| crystal | space group | system | functional | result |
|---|---|---|---|---|
| GeO3Ti | Amm2 | - | GGA-PBE | lattice constant a 3.770 Å; lattice constant b 5.587 Å; lattice constant c 6.001 Å; density 4.428 g/cm³; mean distance to the nearest neighbour 1.862 Å; shortest distance from Ge to its first shell of neighbours 1.937 Å |
| C3Ir6MnZn5 | Pmma | - | GGA-PBE | lattice constant a 11.31 Å; lattice constant b 2.795 Å; lattice constant c 11.96 Å |
| Y3Ni4Ge4 | Immm | - | GGA-PBE | lattice constant a 4.088 Å; lattice constant b 6.725 Å; lattice constant c 13.52 Å |
| In5Ni2 | I4/mmm | at 8 GPa | GGA-PBE | lattice constant a 3.102 Å; lattice constant c 26.89 Å; density 8.874 g/cm³; mean distance to the nearest neighbour 2.805 Å; mean distance from the Ni site to its 13 nearest neighbours 2.844 Å |